DFT results

[HSE06] ordered Ba2AsCl0.5I0.5 in P2/m, No. 10, neutral As interstitial (As_i), 32-atom cell (remark: doubtful): theoretical largest gap near EF = 0.839 eV
[HISS] Cu4Ti in Pnma, No. 62: electronic DOS in a window of about ±0.4 eV centered on the Fermi energy = 0.293 states/eV per atom
[PBEsol+DMFT] CrWN2 in Cm, Co substituting for Cr, 1 in 8: largest local d moment surviving at long times in the paramagnet = 2.646 μ_B, highest instantaneous on-site magnetic moment of the d electrons = 2.976 μ_B
[r2SCAN] SrCu4As2 in P42/mnm, Zn substituting for Cu, 1 in 16: a-axis lattice constant = 7.654 Å, lattice constant c = 3.942 Å, average distance from the dopant site to its 9 nearest neighbors = 2.683 Å, volume change per atom = 1.046 %